Simulation summary

a Σ11(332) Cu grain boundary with S segregated to interstitial site 3 was studied in r²SCAN (CP2K, on a learned potential's structure, mesh ang: 28, transmission mesh ang: 130), where its specific GB resistivity γ equals 0.475 fΩ m².

the Cu Σ5(100) twist boundary (model 2) was studied in r²SCAN (CP2K, on a learned potential's structure, mesh ang: 40, transmission mesh ang: 260), where its specific GB resistivity γ equals 0.187 fΩ m².

Within r²SCAN (CP2K, on a learned potential's structure, mesh ang: 28, transmission mesh ang: 130), the second variant of the (10$\bar{1}$5) grain boundary in ruthenium with carbon occupying interstice 2 is found to have a specific GB resistivity γ of 0.656 fΩ m².

Within LDA (CP2K, on a learned potential's structure, grid ry: 600, mesh ang: 28, transmission mesh ang: 130), the Mo Σ13(510) GB with interstitial S at site 1 is found to have a specific GB resistivity γ of 0.816 fΩ m².

the O-substituted (10$\bar{1}$2) grain boundary of Ru (large-volume site) was studied in LDA (CP2K, on a learned potential's structure), where its specific GB resistivity γ equals 0.621 fΩ m².

the Σ3 twist (110) copper grain boundary with O substituting for Cu at the site of small atomic volume was studied in r²SCAN (our DFT code, on a learned potential's structure), where its specific GB resistivity γ equals 0.586 fΩ m².

the (11$\bar{2}$3) ruthenium grain boundary was studied in LDA (CP2K, unrelaxed, basis: double-ζ polarised, transmission mesh ang: 100), where its specific GB resistivity γ equals 0.652 fΩ m².

the Σ = 27 (552) molybdenum grain boundary was studied in LDA (CP2K, unrelaxed, basis: double-ζ polarised, grid ry: 600, mesh ang: 28, reach ang: 12, transmission mesh ang: 130), where its specific GB resistivity γ equals 0.696 fΩ m².